## Cr1 Pt6 Ti1 (space group P6_3/mmc, no. 194)
r2SCAN meta-GGA results
bulk modulus K: 247 GPa

## Mg1 Se2 V1 (space group R-3m, no. 166)
r2SCAN meta-GGA results
bulk modulus K: 74 GPa

## AlSiSe3 (space group P-31m)
r²SCAN+rVV10 results
bulk modulus K: 37 GPa

## Cu2 O4 Y1 (space group C2/c, no. 15)
r²SCAN+U results
bulk modulus K: 173 GPa